Calculated properties

| Crystal | Space group | Functional | Atomic volume [Å^3/atom] |
|---|---|---|---|
| In₁₃Au₉Ba₄ | P6̄m2, #187 | r²SCAN | 25.2 |
| In₂Ni₂Mg | P2₁/m, #11 | r²SCAN | 17.2 |
| AlRb₂CsS₃ | C2/m, #12 | r²SCAN+rVV10 | 31.5 |
| YPtAgAu | F-43m | r²SCAN | 19.4 |
| Co₃Mg₂Si | R3̄m, #166 | r²SCAN | 13.2 |
| Sn₂Ni₂Ca₃ | Pbcm, #57 | r²SCAN | 23.3 |
| ScCuEuS₃ | P2₁/m, #11 | r²SCAN | 20.2 |
| Sn₂US₄ | Pbam, #55 | r²SCAN+rVV10 | 28.7 |
| Sn₇Al₂Sr₅ | C2/m, #12 | r²SCAN | 31.3 |
| Mn5(PO4)2(P2O7)2 | P21/c | r²SCAN+U | 13.2 |
| CsHf₂As₃O₁₂ | R3̄c, #167 | r²SCAN | 16.2 |
| AuRb₂SbBr₆ | P1, #1 | r²SCAN+rVV10 | 35.1 |
| ScMnRuSi2 | I-4m2 | r²SCAN | 15.3 |
| Fe₁₄VSi | Cmmm, #65 | r²SCAN | 11.7 |
| Ru₂Tm₅O₁₂ | C2/m, #12 | r²SCAN | 12.5 |
| Na₃NpO₆ | P2₁/c, #14 | r²SCAN | 13.7 |
| ScLa₃Ba₃Te₈ | R3̄m, #166 | r²SCAN+rVV10 | 39.0 |
| K₃HBrCl | P2₁/m, #11 | r²SCAN+rVV10 | 29.4 |
| IrSb₃S₆ | P2₁/m, #11 | r²SCAN+rVV10 | 22.6 |
| Pt₁₂CaB₆ | R3̄m, #166 | r²SCAN | 14.7 |
| Cu₃O₆Se | Cmcm, #63 | r²SCAN+U | 12.8 |
| CuAg2Zn3 | C2/m | r²SCAN | 14.7 |
| In₄Pd₁₅Y | P4/mmm, #123 | r²SCAN | 16.2 |
| La₂GeS | I4₁/amd, #141 | r²SCAN+rVV10 | 28.0 |